First-principles data

CdHg3S4 in P-43m / DFT-r2SCAN / volume 26 Å³ per atom
orthorhombic B10N8AsP in C222, No. 21 / DFT-PBEsol / density of states within about 0.4 eV of the Fermi level 0.037 states/eV per atom / energy of mixing from B5N4P and B5N4As in the I-4m2 structure 1.295 meV/atom
monoclinic Fe3Ni7(100) slab in C2/m, No. 12, d_slab = 12.4 Å / DFT-PBEsol / density of states within about 0.2 eV of the Fermi level 0.860 states/eV per atom / spin polarisation near the Fermi level -59.62 % / largest spin moment on one atom 3.093 μB
tetragonal LaCoIn5 in P4/mmm, No. 123, Fe_Co, substitution level 1/4 / DFT-r2SCAN (remark: doubtful) / density of states within about 0.4 eV of the Fermi level 0.484 states/eV per atom / spin polarisation near the Fermi level 0.23 % / net spin moment of the cell 1.473 μB / largest spin moment on one atom 2.645 μB
tetragonal RhNi4Cu4(001) slab in I4/mmm, No. 139, d_slab = 7.0 Å / DFT-PBEsol / surface energy 2.3 J/m²
Mg2RuFeO6 in R3 / PBEsol+SOC (remark: doubtful) / largest spin moment on one atom 3.533 μB / largest orbital moment on one atom, in size 0.033 μB
hexagonal In7Sn3 in P6_3mc, No. 186, Hg_In (6-fold site), substitution level 1/28 / DFT-HSE06 / density of states within about 0.4 eV of the Fermi level 0.457 states/eV per atom
rhombohedral Rh2AgSn4(10-11) slab in R-3m, No. 166, d_slab = 7.3 Å / DFT-HSE06 (remark: doubtful: it includes the strain energy of another functional's geometry) / surface energy 0.8 J/m²
W5Mo in C2/m, (110) surface, 9.0 Å film / r²SCAN+SOC / density of states within about 0.2 eV of the Fermi level 0.643 states/eV per atom
monoclinic NaLi2AgIn2Ga2S8 in C2, No. 5 / optB88-vdW / formation energy -1.0 eV per atom
anti-NiAs-type rhodium monoboride(10-10) slab, d_slab = 8.7 Å / DFT (LDA) / work function 4.7 eV
D019 Fe3Ga in P63/mmc, Sc substituting for Ga, 1 in 6 / HSE12 / density of states within about 0.4 eV of the Fermi level 0.328 states/eV per atom / spin polarisation near the Fermi level -26.70 % / net spin moment of the cell 53.5 μB / largest spin moment on one atom 3.212 μB
trigonal tantalum digermanide in P3_212, No. 153, Zn_Ge, substitution level 1/18 / AM05 (remark: doubtful: the average over energy may be far from the value at the Fermi level itself, and can even change the other way) / density of states within about 0.4 eV of the Fermi level 0.305 states/eV per atom
rhombohedral Cs2SnHgBr6(10-10) slab in R-3, No. 148, d_slab = 9.2 Å / DFT-HSE06 (remark: doubtful: the cells may differ in a second way, such as a distortion that only some of them made, so their differences needn't come from the stated change) / ionization energy 6.4 eV
Ir2I5Br in Cm / r²SCAN+rVV10 (remark: doubtful) / hole mass (harmonic mean over directions) 1.635 m_e
triclinic LiC2HO2(010) slab in P-1, No. 2, d_slab = 4.7 Å / DFT-PBEsol / electron affinity 3.4 eV
TaVMo, (100) film, thickness t ≈ 8 Å (ordered-cell indices) / vdW-DF-cx / density of states within about 0.2 eV of the Fermi level 0.902 states/eV per atom
HfCo2 in Fd-3m, Mo substituting for Co, 1 in 16 / PET-OMat-S (machine-learned potential) / substitution energy 0.6 eV
Zr4ZnGa in P4/mcc, (101) surface, 8.2 Å film / DFT-PBEsol / density of states within about 0.2 eV of the Fermi level 1.182 states/eV per atom
tetragonal Ta5W4Pt(110) slab in P4/mmm, No. 123, d_slab = 9.1 Å / DFT-PBEsol / work function 4.8 eV
tetragonal Rh3NiZn4 in P4/mmm, No. 123, Ag_Rh (8-fold site), substitution level 1/12 / BLYP (remark: doubtful) / density of states within about 0.4 eV of the Fermi level 0.508 states/eV per atom
cubic ZrAuZn2 in F-43m, No. 216, Cd_Zn (next to 4 Au and 4 Zn), substitution level 1/16 / DFT-r2SCAN / lattice constant a 6.492 Å / mean distance from the doped site to its 8 nearest neighbours 2.864 Å / change in volume per atom 1.038 %
rhombohedral Ca3La2 in R-3m, No. 166, La_Ca× (next to 12 Ca), 35-atom supercell / DFT-r2SCAN / density of states within about 0.4 eV of the Fermi level 1.331 states/eV per atom
Fe3Al2B2 in Cmmm, (110) surface, 11.4 Å film / optB88-vdW (remark: doubtful: it includes the strain energy of another functional's geometry) / surface energy 3.0 J/m²
orthorhombic ordered Mg0.25Cd0.75Te in Pmm2, No. 25, I_Te (next to 4 Cd), doped with 25% iodine / mTASK / computed widest gap near the Fermi level 2.277 eV / computed gap between filled and empty levels 0.000 eV
Cd3Zn3TeS3Se2 in Cm / PET-OMat-S (machine-learned potential) / transverse speed of sound in a polycrystal 2.051 km/s / elastic Debye temperature 231.6 K
MnGaGe in P4/nmm, Re substituting for Ga, 1 in 8 / DFT-PBEsol / density of states within about 0.4 eV of the Fermi level 0.602 states/eV per atom / spin polarisation near the Fermi level -22.14 % / net spin moment of the cell 12.95 μB / largest spin moment on one atom 2.027 μB
Y2RhGa6 in P-3, neutral Y vacancy, 27-atom cell, from the pure elements / r²SCAN+SOC / formation energy 2.9 eV
monoclinic ZnInF5 in C2/c, No. 15, V_In×, 28-atom supercell / DFT-HSE06 / computed widest gap near the Fermi level 4.445 eV / computed gap between filled and empty levels 0.658 eV / net spin moment of the cell 3 μB / largest spin moment on one atom 0.567 μB
monoclinic ordered Ba0.5Sr0.5RuIrO6 in C2, No. 5 / DFT-HSE06 (remark: doubtful) / magnetic moment 0.1 μB per atom
trigonal ZnBi2O6 in P-31m, No. 162 / DFT-HSE06 / formation energy -0.8 eV per atom
Ag3VTe4 in Pmn21, Mo substituting for V, 1 in 4 / r²SCAN+D3(BJ)-ATM / net spin moment of the cell 1 μB / largest spin moment on one atom 1.149 μB